* single Zr atom on freestanding pristine monolayer 1T-TiS2: rev-vdW-DF2 on r2SCAN+rVV10 geometries (remark: the same calculation in r2SCAN+rVV10 missed its lab check) binding energy (at its deepest site, against the free atom, positive if bound) 6.90 eV, energy relative to the free atom (at the transition state for passing through) -5.33 eV
* one Ag atom on free-standing pristine monolayer h-BN, at 6% biaxial tension: rev-vdW-DF2 on r2SCAN+rVV10 geometries (remark: the same calculation in r2SCAN+rVV10 missed its lab check) binding energy (at its deepest site, against the free atom, positive if bound) 0.22 eV, energy relative to the free atom (at the transition state for passing through) 6.10 eV
* one Ir atom on free-standing graphene with a divacancy: rev-vdW-DF2 on r2SCAN+rVV10 geometries (remark: the same calculation in r2SCAN+rVV10 missed its lab check) binding energy (at its deepest site, against the free atom, positive if bound) 8.36 eV, energy relative to the free atom (at the transition state for passing through) -7.59 eV, energy relative to an adatom on the pristine sheet (at its deepest site) -6.86 eV, energy relative to an adatom on the pristine sheet (at the transition state for passing through) -6.09 eV
* one Ir atom on a substrate-free GaSe single layer with an isolated Se vacancy in the uppermost Se plane: rev-vdW-DF2 on r2SCAN+rVV10 geometries (remark: the same calculation in r2SCAN+rVV10 missed its lab check) binding energy (at its deepest site, against the free atom, positive if bound) 7.75 eV, energy relative to the free atom (at the transition state for passing through) -2.10 eV, energy relative to an adatom on the pristine sheet (at its deepest site) -5.87 eV, energy relative to an adatom on the pristine sheet (at the transition state for passing through) -0.23 eV
* single Y atom on freestanding pristine monolayer MoTe2 in the 1H phase: rev-vdW-DF2 on r2SCAN+rVV10 geometries (remark: the same calculation in r2SCAN+rVV10 missed its lab check) binding energy (at its deepest site, against the free atom, positive if bound) 3.03 eV, energy relative to the free atom (at the transition state for passing through) -0.81 eV
* Ir (space group Fm-3m), Al-C pair (Al on Ir's site and interstitial C), 108-site supercell, 3.40 Å apart, sharing 3 host neighbours, C beside 6 Ir: RPBE on rescaled r2SCAN geometries (remark: not checked against measurements; the interaction reaches far, so further shells and periodic images may matter) binding energy (positive if they attract) 0.166 eV
* isolated Sb atom on a suspended pristine GaS monolayer: rev-vdW-DF2 on r2SCAN+rVV10 geometries (remark: the same calculation in r2SCAN+rVV10 missed its lab check) binding energy (at its deepest site, against the free atom, positive if bound) 0.22 eV, energy relative to the free atom (at the transition state for passing through) 2.23 eV
* single Na atom on freestanding monolayer 1H-MoS2 with an O_S substitutional defect in the upper face: r2SCAN+rVV10 (remark: this method missed its lab check) binding energy (at its deepest site, against the free atom, positive if bound) 1.91 eV, energy relative to the free atom (at the transition state for passing through) 5.85 eV, energy relative to bulk Na (at its deepest site) -0.78 eV, energy relative to bulk Na (at the transition state for passing through) 6.98 eV, energy relative to an adatom on the pristine sheet (at its deepest site) -0.42 eV, energy relative to an adatom on the pristine sheet (at the transition state for passing through) 7.34 eV
* single Cu adatom on freestanding graphene with one C vacancy, lattice expanded 2% in both in-plane directions: RPBE on r2SCAN+rVV10 geometries (remark: the same calculation in r2SCAN+rVV10 missed its lab check) binding energy (at its deepest site, against the free atom, positive if bound) 3.43 eV, energy relative to the free atom (at the transition state for passing through) -2.21 eV, energy relative to an adatom on the pristine sheet (at its deepest site) -3.48 eV, energy relative to an adatom on the pristine sheet (at the transition state for passing through) -2.26 eV
* one Ni atom on free-standing monolayer 1H-TaS2 with two S vacancies, one in each face and as close as they can be: rev-vdW-DF2 (remark: the same calculation in r2SCAN+rVV10 missed its lab check) binding energy (at its deepest site, against the free atom, positive if bound) 5.07 eV, energy relative to the free atom (at the transition state for passing through) -4.22 eV, energy relative to bulk Ni (at its deepest site) -0.19 eV, energy relative to bulk Ni (at the transition state for passing through) 0.66 eV, energy relative to an adatom on the pristine sheet (at its deepest site) -0.76 eV, energy relative to an adatom on the pristine sheet (at the transition state for passing through) 0.08 eV
* K adatom on free-standing single-layer 1H-MoS2 containing three empty S columns about one ring: RPBE on r2SCAN+rVV10 geometries (remark: the same calculation in r2SCAN+rVV10 missed its lab check) binding energy (at its deepest site, against the free atom, positive if bound) 2.89 eV, energy relative to the free atom (at the transition state for passing through) 3.01 eV, energy relative to an adatom on the pristine sheet (at its deepest site) -1.67 eV, energy relative to an adatom on the pristine sheet (at the transition state for passing through) 4.23 eV
* Bi adatom on free-standing single-layer 1H-MoS2 containing three empty S columns about one ring: r2SCAN+rVV10 (remark: this method missed its lab check) binding energy (at its deepest site, against the free atom, positive if bound) 4.02 eV, energy relative to the free atom (at the transition state for passing through) -1.80 eV, energy relative to bulk Bi (at its deepest site) -1.48 eV, energy relative to bulk Bi (at the transition state for passing through) 0.75 eV, energy relative to an adatom on the pristine sheet (at its deepest site) -3.70 eV, energy relative to an adatom on the pristine sheet (at the transition state for passing through) -1.48 eV
* Cu (copper) (space group Fm-3m), pair of nitrogen and oxygen interstitials, 108-site supercell, 4.34 Å apart, sharing no host neighbours, N beside 6 Cu, O beside 6 Cu: DFT-r2SCAN (remark: not checked against measurements; may not be converged with the k-mesh) binding energy (positive if they attract) 0.011 eV
* one K atom on suspended single-layer 1H-WSe2 with a vacancy cluster of one W plus three nearest-neighbour Se atoms, cut from the top face: HSE06+rVV10 on r2SCAN+rVV10 geometries (remark: the same calculation in r2SCAN+rVV10 missed its lab check) binding energy (at its deepest site, against the free atom, positive if bound) 2.68 eV, energy relative to the free atom (at the transition state for passing through) -0.24 eV, energy relative to an adatom on the pristine sheet (at its deepest site) -1.54 eV, energy relative to an adatom on the pristine sheet (at the transition state for passing through) 0.91 eV
* Ti adatom on free-standing single-layer 1H-MoS2 containing three empty S columns about one ring: rev-vdW-DF2 on r2SCAN+rVV10 geometries (remark: the same calculation in r2SCAN+rVV10 missed its lab check) binding energy (at its deepest site, against the free atom, positive if bound) 6.52 eV, energy relative to the free atom (at the transition state for passing through) -4.76 eV, energy relative to an adatom on the pristine sheet (at its deepest site) -3.80 eV, energy relative to an adatom on the pristine sheet (at the transition state for passing through) -2.04 eV
* isolated Li atom on substrate-free 1H-NbS2 single layer with a through-thickness S divacancy, one S atom missing from each face at the same lateral site: rev-vdW-DF2 (remark: the same calculation in r2SCAN+rVV10 missed its lab check; a lower state that displaces an atom of the sheet isn't counted; a site away from the opening is lower) binding energy (at its deepest site, against the free atom, positive if bound) 3.56 eV, energy relative to bulk Li (at its deepest site) -2.00 eV, energy relative to an adatom on the pristine sheet (at its deepest site) 0.20 eV
* one Zn atom on free-standing monolayer 1T-HfS2 with one S vacancy in the upper face: RPBE on r2SCAN+rVV10 geometries (remark: the same calculation in r2SCAN+rVV10 missed its lab check) binding energy (at its deepest site, against the free atom, positive if bound) 0.46 eV, energy relative to the free atom (at the transition state for passing through) 1.81 eV, energy relative to an adatom on the pristine sheet (at its deepest site) -0.61 eV, energy relative to an adatom on the pristine sheet (at the transition state for passing through) 1.66 eV
* single Ru adatom on freestanding graphene with one C vacancy, lattice expanded 4% in both in-plane directions: rev-vdW-DF2 on r2SCAN+rVV10 geometries (remark: the same calculation in r2SCAN+rVV10 missed its lab check) binding energy (at its deepest site, against the free atom, positive if bound) 9.95 eV, energy relative to the free atom (at the transition state for passing through) -7.62 eV, energy relative to an adatom on the pristine sheet (at its deepest site) -7.64 eV, energy relative to an adatom on the pristine sheet (at the transition state for passing through) -5.30 eV
* one Pt atom on free-standing graphene with a six-atom hole (one ring): rev-vdW-DF2 on r2SCAN+rVV10 geometries (remark: the same calculation in r2SCAN+rVV10 missed its lab check) binding energy (at its deepest site, against the free atom, positive if bound) 8.90 eV, energy relative to an adatom on the pristine sheet (at its deepest site) -7.04 eV
* isolated Ni atom on a suspended pristine InSe monolayer: HSE06+rVV10 on r2SCAN+rVV10 geometries (remark: the same calculation in r2SCAN+rVV10 missed its lab check) binding energy (at its deepest site, against the free atom, positive if bound) 2.92 eV, energy relative to the free atom (at the transition state for passing through) -1.55 eV
* Mn adatom on free-standing graphene with a tetravacancy (one C and its three nearest neighbours removed): rev-vdW-DF2 on r2SCAN+rVV10 geometries (remark: the same calculation in r2SCAN+rVV10 missed its lab check) binding energy (at its deepest site, against the free atom, positive if bound) 3.23 eV, energy relative to an adatom on the pristine sheet (at its deepest site) -3.03 eV
* Sn single atom + V_S(top) in free-standing 1H-WS2 monolayer: HSE06+rVV10 on r2SCAN+rVV10 geometries (remark: the same calculation in r2SCAN+rVV10 missed its lab check) binding energy (at its deepest site, against the free atom, positive if bound) 3.39 eV, energy relative to the free atom (at the transition state for passing through) 4.78 eV, energy relative to an adatom on the pristine sheet (at its deepest site) -2.40 eV, energy relative to an adatom on the pristine sheet (at the transition state for passing through) 5.76 eV
* isolated Ru atom on suspended defect-free single-layer h-BN, strained 6% biaxially in tension: r2SCAN+rVV10 (remark: this method missed its lab check) binding energy (at its deepest site, against the free atom, positive if bound) 1.47 eV, energy relative to the free atom (at the transition state for passing through) 1.69 eV, energy relative to bulk Ru (at its deepest site) 5.20 eV, energy relative to bulk Ru (at the transition state for passing through) 8.36 eV
* lone bismuth adatom on suspended monolayer graphene with a carbon monovacancy: rev-vdW-DF2 on r2SCAN+rVV10 geometries (remark: the same calculation in r2SCAN+rVV10 missed its lab check) binding energy (at its deepest site, against the free atom, positive if bound) 4.31 eV, energy relative to the free atom (at the transition state for passing through) 2.85 eV, energy relative to an adatom on the pristine sheet (at its deepest site) -4.13 eV, energy relative to an adatom on the pristine sheet (at the transition state for passing through) 3.03 eV
* isolated Ni atom on substrate-free 1H-MoSe2 single layer with a through-thickness Se divacancy, one Se atom missing from each face at the same lateral site: rev-vdW-DF2 on r2SCAN+rVV10 geometries (remark: the same calculation in r2SCAN+rVV10 missed its lab check) binding energy (at its deepest site, against the free atom, positive if bound) 4.12 eV, energy relative to an adatom on the pristine sheet (at its deepest site) -1.11 eV
* single Ni adatom on suspended graphene with a Stone–Wales (55-77) defect: RPBE on r2SCAN+rVV10 geometries (remark: the same calculation in r2SCAN+rVV10 missed its lab check) binding energy (at its deepest site, against the free atom, positive if bound) 1.24 eV, energy relative to the free atom (at the transition state for passing through) 2.00 eV, energy relative to an adatom on the pristine sheet (at its deepest site) -0.48 eV, energy relative to an adatom on the pristine sheet (at the transition state for passing through) 2.76 eV
* single Ir adatom on a defect-free, free-standing h-BN monolayer: r2SCAN+rVV10 (remark: this method missed its lab check) binding energy (at its deepest site, against the free atom, positive if bound) 1.06 eV, energy relative to the free atom (at the transition state for passing through) 4.83 eV, energy relative to bulk Ir (at its deepest site) 6.52 eV, energy relative to bulk Ir (at the transition state for passing through) 12.41 eV
* single Cr atom on freestanding monolayer 1H-WSe2 with an O_Se substitutional defect in the upper face: rev-vdW-DF2 on r2SCAN+rVV10 geometries (remark: the same calculation in r2SCAN+rVV10 missed its lab check) binding energy (at its deepest site, against the free atom, positive if bound) 1.10 eV, energy relative to the free atom (at the transition state for passing through) 0.61 eV, energy relative to an adatom on the pristine sheet (at its deepest site) -0.21 eV, energy relative to an adatom on the pristine sheet (at the transition state for passing through) 1.50 eV
* isolated Al atom on suspended defect-free single-layer 2H-WSe2, strained 2% biaxially in tension: HSE06+rVV10 on r2SCAN+rVV10 geometries (remark: the same calculation in r2SCAN+rVV10 missed its lab check) binding energy (at its deepest site, against the free atom, positive if bound) 1.33 eV
* isolated K atom on substrate-free 1H-NbS2 single layer with a through-thickness S divacancy, one S atom missing from each face at the same lateral site: rev-vdW-DF2 (remark: the same calculation in r2SCAN+rVV10 missed its lab check; a site away from the opening is lower) binding energy (at its deepest site, against the free atom, positive if bound) 3.25 eV, energy relative to bulk K (at its deepest site) -2.42 eV, energy relative to an adatom on the pristine sheet (at its deepest site) 0.32 eV
* single Sb atom on freestanding pristine monolayer MoTe2 in the 1H phase: rev-vdW-DF2 on r2SCAN+rVV10 geometries (remark: the same calculation in r2SCAN+rVV10 missed its lab check) binding energy (at its deepest site, against the free atom, positive if bound) 0.58 eV, energy relative to the free atom (at the transition state for passing through) 2.22 eV
* single Li atom on freestanding pristine monolayer 1T-ZrS2: RPBE on r2SCAN+rVV10 geometries (remark: the same calculation in r2SCAN+rVV10 missed its lab check) binding energy (at its deepest site, against the free atom, positive if bound) 2.83 eV